Simulation summary

Rh2V5Ta (P-4m2), (001) in-plane biaxial strain of -2%; DFT (PBEsol); volume 13.4 Å³/atom
ZnCu2GeSTe3 (Cm), (001) in-plane biaxial strain of +1.2%; r2SCAN meta-GGA; volume 25.0 Å³/atom
Al2PdRhFe2Ti2 (P-4m2); PET-OMat-S (machine-learned potential); volume 13.5 Å³/atom
V3GeC (Cmcm); r2SCAN meta-GGA; volume 11.9 Å³/atom